DFT results

With HSE06, we obtain for NaBeSb (P63/mmc) (under -1.6% of biaxial strain in the (0001) plane) a computed largest eigenvalue gap in the neighborhood of the Fermi level of 1.425 eV and a computed E_gap (HOMO-LUMO) of 1.425 eV. With PBEsol, we obtain for neutral interstitial H in sodium hydrosulfide (P2₁/m) (36-atom cell) a computed largest eigenvalue gap in the neighborhood of the Fermi level of 1.501 eV and a computed E_gap (HOMO-LUMO) of 0.160 eV. Calculations on a neutral Mo-on-W antisite (site 1 of 2) in W2Mo2S3Se5 (P3m1) (36-atom cell) with HSE03 yield a computed largest eigenvalue gap in the neighborhood of the Fermi level of 0.926 eV and a computed E_gap (HOMO-LUMO) of 0.926 eV. With HSE06@PBE, we obtain for Nb substituting for Ta (site 2 of 2) in lanthanum yttrium tantalum oxide LaYTa₂O₈ (P2) (1 in 4) a computed largest eigenvalue gap in the neighborhood of the Fermi level of 5.646 eV and a computed E_gap (HOMO-LUMO) of 5.646 eV.